{"compound": "As4CoF18", "space_group": "P21/c, #14", "method": "HSE", "computed Eg^dir [eV]": 5.30}